Formula  Symmetry  Case  Functional  Remark  Result
substitutional Y_Hf defect at the (010) 180° domain wall of Pca2_1 Hf0.5Zr0.5O2  -  sign change of the tetragonal order parameter at a locally Pbca wall, polar sheets in register, layer-by-layer cation order along c, charge -1 defect at (x, y, z) = (0, 0, 0) of the nonpolar parent cell, one every 53 Å² of wall, O crosses the metal plane during wall migration  LDA on r2SCAN+rVV10 geometries  not checked against measurements; uncorrected for its images' field, which can attract the wall  domain-wall step barrier through the defect, easier direction 0.822 eV; domain-wall step barrier through the defect, harder direction 0.867 eV; overall migration barrier of the domain wall past the defect in the easier direction 0.832 eV; overall migration barrier of the domain wall past the defect in the harder direction 0.869 eV
an isolated pair of neutral Br and In atoms  -  lowest electronic state found, relative to the separate atoms  scalar-relativistic Hartree-Fock  not checked against measurements  interaction potential at an internuclear distance of 2.2 Å -2.055 eV
aqueous conversion of [Ni(C6H15NO3)(H2O)2]²⁺ (octahedral, triplet, ligand bound by 3 alcohol OH and 1 amine N, protonated at coordinated alcohol O ×3) to [Ni(C6H15NO3)(H2O)3]²⁺ (octahedral, triplet, ligand bound by 2 alcohol OH and 1 amine N, protonated at alcohol O and coordinated alcohol O ×2)  -  balanced by liquid water; ligand, in any protonation state: triethanolamine  ωB97M-V/SMD//B3LYP-D4 with 12 explicit outer waters and a learned potential's vibrations  not checked against measurements; unsure by about 10 kJ/mol  standard Gibbs energy change (ΔG°, 25 °C) 11.0 kJ mol⁻¹
Cl + Br system (two neutral atoms in free space)  -  head-on approach along the lowest potential curve found, at the stated c.m. energy  scalar-relativistic ωB97M-V  not checked against measurements  classical turning point at 1 eV 1.711 angstrom; classical turning point at 3 eV 1.638 angstrom; classical turning point at 10 eV 1.486 angstrom; classical turning point at 30 eV 1.288 angstrom; classical turning point at 100 eV 1.028 angstrom; classical turning point at 300 eV 0.763 angstrom
θ-CuAl2 (101)[010] STGB with interstitial F  -  1.08 solutes per nm² of boundary  PBEsol  not checked against measurements; a lower structure of the clean boundary exists  ΔE_seg, most stable site, referenced to the like site in bulk CuAl2 (negative for binding) -0.48 eV
gas-phase reaction Al(nPr)Cl2 → AlHCl2 + propene  -  -  ωB97M(2)//PBE0-D3(BJ)  the same calculation in ωB97M-V missed its lab check  one-step enthalpy of the transition state relative to the reactants at 298 K 140.4 kJ mol⁻¹
TiN  Fm-3m  free-standing 0.57 nm diameter [110] nanowire, 8 atoms per repeat, as Ti4N4  r2SCAN  magnetic here, unlike the bulk, perhaps spuriously  largest local magnetic moment on any atom 0.67 μB; minimum local magnetic moment (negative if antiparallel to the largest) -0.67 μB; net total of the atom-resolved magnetic moments (8-atom cell) 0.00 μB
amorphous InGaZnO4 of low density (4.75 g/cm³)  -  O atom (bonded to 2 In and 2 Zn; 2.95 Å from the defect) at an O vacancy holding one H (charge -1; as H on metal; the missing O was bonded to 2 In, 1 Ga and 1 Zn; nearest metals Ga at 1.7 Å, Zn at 2.6 Å, In at 2.6 Å, In at 3.0 Å and Zn at 3.4 Å)  r2SCAN  not checked against measurements; a learned potential made the glass; it may ionize in a larger cell; metals trap two of the electrons, and in HSE06 such forms are almost never as stable as charge +1; includes a lasting rearrangement of the glass; without the cell's charged background, about 0.2 eV higher per unit of positive charge; with the core hole its sign may differ  initial-state contribution to the O 1s binding energy shift from the average over O atoms in the defect-free film 0.50 eV; O 1s binding energy shift without final-state effects, relative to the same atom in the absence of the defect 0.32 eV
gas-phase dissociative electron attachment e⁻ + MoCp2H2 → MoCp2H⁻ + H  -  -  r2SCAN-D4//ωB97X-D3(BJ)  not checked against measurements  0 K thermochemical limit for the reaction 2.16 eV
an O vacancy with added N near the interface of amorphous HfO2 on amorphous In2O3  -  5.4 Å into the amorphous HfO2 from interface 1  HISS  one site in one model; a nearby site is lower; a lower state of another sort isn't counted; a lower structure may be missing; includes a wider rearrangement of the stack; not checked against measurements  nitrogen binding energy (positive when bound, relative to the free atom) for a charge-conserving reaction at q = +2 2.93 eV
3C-SiC  F-43m, cubic  gallium replacing silicon (Ga_Si), ground-state structure at each charge state q  HSE06  not checked against measurements  ΔEf (q = -1, EF = E_VBM) at a hydrostatic volume change ΔV/V0 = -1.5% 101 meV; ΔEf (q = -1, EF = E_VBM) at a hydrostatic volume change ΔV/V0 = +1.5% -100 meV; formation energy shift for q = -1 at EF = EV under -2% in-plane biaxial strain on (001), energetically preferred orientation 87 meV; formation energy shift for q = -1 at EF = EV under +2% in-plane biaxial strain on (001), energetically preferred orientation -333 meV; formation energy at -1% strain under [110] uniaxial stress relative to the unstrained crystal, charge state -1, energetically most favourable orientation, Fermi level at the valence band maximum -23 meV; formation energy at +1% strain under [110] uniaxial stress relative to the unstrained crystal, charge state -1, energetically most favourable orientation, Fermi level at the valence band maximum -88 meV
hydroxylated (-111) surface of monoclinic ZrO2 with 4.5 bridging OH groups per nm²  -  C atom (in C2H3O2; bonded to 3 H and C) of reacted acetic acid (split into C2H3O2 (on Zr) and H (on O)), surface concentration Γ = 0.75 nm⁻²  PBEsol ΔSCF on r2SCAN+rVV10 geometries  its lab check passed, but had no case like this; other products may be lower  binding energy Eb of the carbon 1s level with respect to the vacuum level of the surface without adsorbates (calibrated to one measured line) 290.03 eV
P + W system (two neutral atoms in free space)  -  head-on approach along the lowest potential curve found, at the stated c.m. energy  scalar-relativistic Hartree-Fock  not checked against measurements  classical turning point at 1000 eV 0.572 angstrom; classical turning point at 3000 eV 0.4026 angstrom
α-quartz SiO2  P3221  interstitial K, net spin 1 μB at charge 0 and 0 μB at charge -1, in a metastable form at charge 0  DD-r2SCAN  one charge is never the lowest (negative U); such values missed their lab check  vertical emission energy for radiative electron capture at charge state 0 1.14 eV; vertical optical transition energy for electron ionization at q = -1 5.93 eV; vertical photoluminescence energy for hole capture at charge -1 4.65 eV; optical ionization energy (vertical) for hole detrapping from charge 0 9.44 eV
Mo(110)-(2×1) with 0.5 ML of O in threefold hollow sites  -  I atom (bonded to Hf, and to 2 Mo of the surface) of intact adsorbed HfI4, surface concentration Γ = 0.89 nm⁻²  r2SCAN ΔSCF on r2SCAN+rVV10 geometries  not checked against measurements  ΔEB(I 3d5/2) relative to Hf-bonded I in HfI4 gas with the surface's pre-adsorption work function added -1.68 eV; initial-state I 3d5/2 chemical shift referenced to Hf-bonded I in the free HfI4 molecule, after adding the surface's pre-adsorption work function 0.63 eV; I 3d5/2 BE shift due to final-state effects, referenced to I bound to Hf in HfI4 vapor (WF of the adsorbate-free surface added to the BE) -2.31 eV
gas-phase reaction InMe3(C2H4) → InMe3 + C2H4  -  -  ωB97M(2)//PBE0-D3(BJ)  this method missed its lab check; a ligand is only loosely held  ΔH_diss(298 K) of the bond 26.6 kJ mol⁻¹
bare NiAl(110)  -  surface Al atom (bonded to 6 Ni and 2 Al, and to N of the adsorbate; 0.2 Å above the adsorbate-free surface's top heavy atom; one of 2 alike) beside intact adsorbed SiH(NMe2)3, coverage 1.08 per nm²  RPBE ΔSCF on r2SCAN+rVV10 geometries  its lab check passed, but had no case like this; its calibration, in a metal, may not carry over; at best metastable, as a reacted form is lower  Al 2p3/2 core-electron binding energy (CEBE) from EF on a scale anchored to one measured line 72.73 eV
GaN(0001) with a mixed termination of 75% Ga–OH and 25% Ga–H2O  -  etch step *Ga + *OH + HCl(g) → *Ga-Cl + H2O(g) (HCl turning OH into H2O), cell area 1.05 nm²  transition-state theory on HSE06-D3(BJ)//r2SCAN+rVV10  not checked against measurements; a higher saddle may lie on the way; other bonds change too; the polar slab has an unscreened field; the products lie above the transition state; the saddle covers only a later part of the step; the saddle may be that of another motion; the surface is metastable, as it has a lower form  log10(rate/s⁻¹) per free site, from the gas at 1 Torr and 600 °C 3.7; log10 of the rate constant of crossing the barrier in s⁻¹ from the start of the path, 25 °C 10.5; log10 of the rate constant of crossing the barrier in s⁻¹ from the start of the path, 250 °C 11.3; log10 of the rate constant of crossing the barrier in s⁻¹ from the start of the path, 600 °C 11.7
prereaction complex for the addition WO2Cl2(g) + CH3OH(g) → WO(CH3O)(OH)Cl2(g)  -  calculated as a singlet  PW6B95-D3(BJ)//ωB97X-D3(BJ)  not checked against measurements  enthalpy relative to the separated reactants at 298 K -48.3 kJ mol⁻¹
reaction of HF with SiF3(GeH3) in water to give SiF4 and GeH4  -  pure water as a continuum only, non-dissociated solutes at 1 mol/L  DLPNO-CCSD(T)/CBS//B3LYP-D4 plus ωB97M-V/SMD solvation  checked against only a few measurements; the continuum hydrates HF too weakly  Gibbs free energy change for the reaction at 25 °C -116.9 kJ mol⁻¹
gas-phase abstraction reaction of H atoms with IrCl3 to give IrCl2 and HCl  -  -  transition-state theory with Eckart tunneling on ωB97M-V//ωB97X-D3(BJ)  not checked against measurements; in ωB97M-V at 300 °C it's limited by collisions, so only an upper bound; overstated, as the saddle lies below the reactants; strong spin-orbit coupling is left out  log₁₀ reaction probability per collision (100 °C, high-pressure limit) 0.0; log₁₀ reaction probability per collision (200 °C, high-pressure limit) 0.0; log₁₀ reaction probability per collision (300 °C, high-pressure limit) 0.0; log₁₀ reaction probability per collision (400 °C, high-pressure limit) 0.0
TiAl3  I4/mmm, tetragonal  silicon replacing titanium (Si_Ti)  optB86b-vdW on r2SCAN geometries  not checked against measurements  E_sol(Si), μ_Si = E_bulk(Si), μ_Ti = E_bulk(Ti) 2.81 eV
N vacancy near the interface of Si3N4 on polar Al0.25Ga0.75N surfaces  -  1.2 Å into the amorphous Si3N4 from interface 1, the metal face, (0001), of Al0.25Ga0.75N against Si3N4, total charge +1, reaction: the N vacancy + H2 → 2 H on its cations  HISS + transition-state theory with a kT/h prefactor  one path at one site in one model; not checked against measurements  lg(kf/s⁻¹), ZPE-corrected, at 125 °C 7.2; lg(kf/s⁻¹), ZPE-corrected, at 400 °C 9.8; zero-point-corrected log10 of the reverse reaction rate in s⁻¹ at 125 °C -18.2; zero-point-corrected log10 of the reverse reaction rate in s⁻¹ at 400 °C -5.3
wurtzite AlN co-doped with Ga (16.7% of cation sites) and La (16.7% of cation sites)  -  σ = 0, single SQS configuration, Al32Ga8La8N48  PBEsol  -  clamped static relative permittivity perpendicular to the c axis 12.60; low-frequency dielectric constant for E ∥ c, clamped cell 14.55
reactant complex for gas-phase abstraction from Al(CH3)2Cl by atomic hydrogen to give Al(CH3)2 and HCl  -  spin doublet  PW6B95-D3(BJ)//ωB97X-D3(BJ)  not checked against measurements  enthalpy relative to the separated reactants at 298 K -38.2 kJ mol⁻¹
(2×1)-reconstructed Si(100) surface with one Cl per dimer atom, of which 0.8 per nm² are then replaced with F  -  recoil ejection of F from the surface, F atom 0.44 Å below the topmost atom, with 1 F-Si bond to the surface, 6.88 eV recoil along the outward surface normal, 1.18 nm² cell, 0 K, single trajectory  r2SCAN molecular dynamics  -  force on fluorine directed back towards the surface at 6.75 fs 4.10 eV/Å; force on fluorine directed back towards the surface at 14.91 fs 3.13 eV/Å; force on fluorine directed back towards the surface at 25.34 fs 2.22 eV/Å; force on fluorine directed back towards the surface at 36.36 fs 1.16 eV/Å; force on fluorine directed back towards the surface at 52.53 fs 0.41 eV/Å
hexagonal La2O3  P-3m1  F on O's site, charge +1, on the O site with 6 La at 2.73 Å  r2SCAN  such values missed their lab check  average change in oxygen 1s binding energy from its perfect-crystal value for 6 atoms 3.1 Å from the defect center (initial-state approximation) 0.15 eV; average change in oxygen 1s binding energy from its perfect-crystal value for 3 atoms 3.9 Å from the defect center (initial-state approximation) 0.12 eV; average change in oxygen 1s binding energy from its perfect-crystal value for 6 atoms 5.1 Å from the defect center (initial-state approximation) 0.18 eV
Os  P63/mmc, hexagonal  isolated [2-1-10] nanowire with a diameter of 2.12 nm, made, 69 atoms per unit cell  RPBE on rescaled r2SCAN geometries  -  N(EF) 0.893 states/(eV atom)
amorphous 2:3:1 indium-gallium-zinc oxide  -  O atom (bonded to 2 In and 2 Zn; 3.19 Å from the defect) at an O vacancy holding two H (charge 0; as two H on metals; the missing O was bonded to 2 In, 1 Ga and 1 Zn; nearest metals In at 1.8 Å, Ga at 2.1 Å, Zn at 2.4 Å, In at 2.4 Å and In at 3.4 Å)  HSE06 on r2SCAN geometries  such values missed their lab check; a learned potential made the glass  ¹⁷O quadrupole coupling constant (C_Q) 1.66 MHz
amorphous 5:1:6 indium-gallium-zinc oxide  -  O atom (bonded to 1 In, 1 Ga and 2 Zn at 1.80 to 2.15 Å), pristine, quenched model 2  LAK on r2SCAN geometries  such values missed their lab check; a learned potential made the glass  ¹⁷O quadrupole coupling constant (C_Q) 2.48 MHz
gaseous RuHF  -  name: fluorohydridoruthenium  CCSD(T)//ωB97X-D3(BJ)  not checked against measurements; a ground state's spin is unsure  vertical ionization energy 10.03 eV; AIE 8.98 eV; EA (vertical) 1.80 eV; adiabatic electron affinity (EA_a) 1.91 eV
the gas-phase dissociative ionization e⁻ + SiCl2(NH2)2 → SiCl2(NH2) + NH2⁺ + 2 e⁻  -  -  B2GP-PLYP-D3(BJ)//ωB97X-D3(BJ)  not checked against measurements  0 K thermochemical limit for the reaction 15.78 eV